Simulation summary

ωB97M-V/C-PCM//B3LYP-D4 predicts that the aqueous cleavage of the Si-O bond of Si(OH)2-O in the ring Si(OH)2O(SiH2O) (a cluster model of strained SiO2) by HF2⁻ with NH4⁺ (3 further explicit waters, etchant at 1 mol/L, its parts already together, associative path) (remark: this method missed its lab check) has a G_rel of the reactant complex (RC) at 25 °C, with the infinitely separated reactants set to zero of 13.6 kJ/mol, a Gibbs free energy of the first transition state (Si-F bond formation and H transfer) relative to the separated reactants at 25 °C of 26.2 kJ/mol, a G(adduct intermediate) − G(separated reactants) at 25 °C of -25.1 kJ/mol, a ΔG(TS2, Si–O cleavage + H transfer) vs. separated reactants at 25 °C of -18.1 kJ/mol and a free energy of the product complex with respect to the isolated reactants at 25 °C of -99.7 kJ/mol.
r2SCAN meta-GGA gives an O atom (bonded to 3 Ga; to 3 Ga and 1 Zn without the defect; 2.61 Å from the defect) at an O vacancy holding two H (charge +2; as one H on metal and a hydroxyl; the missing O was bonded to 3 Ga; nearest metals Ga at 1.6 Å, Ga at 2.6 Å, Ga at 3.0 Å, Ga at 3.3 Å and Ga at 3.3 Å) in amorphous Ga-Zn oxide (Ga:Zn = 5:1) (remark: not checked against measurements; a learned potential made the glass; without the cell's charged background, about 0.2 eV higher per unit of positive charge; with the core hole its sign may differ) an O 1s binding energy shift without final-state effects, relative to the O average in the defect-free film of 0.52 eV and an O 1s binding energy shift in the initial-state approximation, relative to the same atom without the defect of 0.71 eV.
r²SCAN ΔSCF on r²SCAN+rVV10 geometries predicts that an Al atom (in C2H6Al; bonded to 2 C, and to O of the surface) of the adsorbed product of the step O-H* + AlMe3 → O-AlMe2* + CH4 on dimerized (100) face of Si0.5Ge0.5, each dimer carrying OH on its silicon atom and H on its germanium atom, with the OH groups zigzagging from side to side along the row (adsorption density 0.82 nm⁻²) (remark: its lab check passed, but had no case like this; one random arrangement of the alloy; its calibration, in a metal, may not carry over; the product may have lower forms) has an Al 2p3/2 core-level binding energy (CLBE, from the surface's pre-adsorption vacuum level, aligned to one measured peak) of 78.61 eV.
a mean-field microkinetic model on rev-vdW-DF2 (worse than guessing on published processes) predicts that thermal ALD of MoSi2 on Mo/Si-terminated tetragonal MoSi2(110) from MoBr4, then Si2H6 (doses: 10 Pa for 2 s then 100 Pa for 10 s, with 5 s purges) (remark: this model missed its lab check; growth from the precursor alone may be false; self-limited growth; the amount may depend on the film's assumed reach; the outcome rests on a by-product's vapour pressure, which is very unsure) has a net Mo deposition per ALD cycle at 400 °C of 17 atoms/nm² and a net Si deposition per ALD cycle at 400 °C of 34 atoms/nm².
LAK on r²SCAN geometries predicts that a Ga atom (neighbours O at 1.83, 1.87 and 1.87 Å; H at 1.69 Å; nearest metal Ga at 2.99 Å; 1.69 Å from the defect) at an O vacancy holding one H (charge +1; as H on metal; the missing O was bonded to 3 Ga; nearest metals Ga at 1.7 Å, Ga at 1.9 Å, Ga at 2.8 Å, Ga at 2.9 Å and Ga at 3.2 Å) in amorphous Ga2O3 (remark: such values missed their lab check; a learned potential made the glass; the sign means little, as η is near 1) has a ⁷¹Ga NMR quadrupolar coupling parameter C_Q of -10.4 MHz and an electric-field-gradient (EFG) asymmetry η of 0.93.
r2SCAN meta-GGA gives Cr at the Σ17 (530)[001] symmetric tilt grain boundary in bcc Mo (substituting on the most compressed Mo site, one solute atom per 0.87 nm²) (remark: this method missed its lab check) a solute binding energy relative to a substitutional site in bulk Mo, negative if bound of -0.42 eV.
r²SCAN molecular dynamics predicts that the recoil ejection of As from the surface of bare InAs(110) slab (outward normal impulse on an outermost arsenic atom bound to the surface via 3 indium neighbors, 1.57 nm² simulation cell at 0 K) (remark: not checked against measurements) has a minimum recoil kinetic energy needed to escape the surface of 6.51 eV and a threshold recoil energy as a multiple of the removal energy without relaxation of 1.29.
HSE06 on r²SCAN geometries gives a Ga atom (bonded to 4 O; 3.43 Å from the defect) at interstitial H (charge -1; as a hydroxyl; nearest metals Ga at 2.5 Å, In at 2.6 Å, Zn at 2.6 Å, Zn at 3.0 Å and In at 3.1 Å) in a-InGaZnO (In:Ga:Zn = 3:2:1) (remark: such values missed their lab check; a learned potential made the glass; it may ionize in a larger cell; metals trap two of the electrons, and in HSE06 such forms are almost never as stable as charge +1; includes a lasting rearrangement of the glass) a ⁷¹Ga NMR quadrupolar coupling parameter C_Q of -11.5 MHz.